Computed values

[HSE] Ba2SrTiMoO8 (space group R3m) (remark: doubtful: it includes the strain energy of another functional's geometry): mixing enthalpy with respect to R3m Ba3TiMoO8 and R3m Sr3TiMoO8 = 11.24 meV per atom